Computed values

According to DFT-LDA, a 2D form of ZrSSe in Pmn21 (3L) (remark: doubtful) has an ionization potential of 6.0 eV. At the GGA-PBEsol level, Cu4In4Se5S3 in Imm2 shows an average volume per atom of 23 Å3/atom.